First-principles data

crystal; symmetry; functional; remark; result
AlRhF₆; R-3; r2SCAN+SOC; doubtful; hole mass (harmonic mean over directions) 8.931 m_e
MgCd₂ZnSTe₃; Amm2; DFT-PBEsol; -; elastic Debye temperature 187.0 K